When a surface Mg atom (bonded to 5 O, and to O of the adsorbate; 0.1 Å above the adsorbate-free surface's top heavy atom) beside intact adsorbed hexafluoroacetylacetone (enol) on bare MgO(100) surface (surface concentration Γ = 0.71 nm⁻²) is calculated with r²SCAN ΔSCF on r²SCAN+rVV10 geometries (remark: its lab check passed, but had no case like this; at best metastable, as a reacted form is lower; a bond of the surface opens), the Mg 2p3/2 core-level shift with respect to the substrate line is 0.62 eV, the initial-state Mg 2p3/2 chemical shift referenced to the substrate signal is 0.41 eV and the final-state contribution to the Mg 2p3/2 core-level shift relative to the substrate peak is 0.21 eV.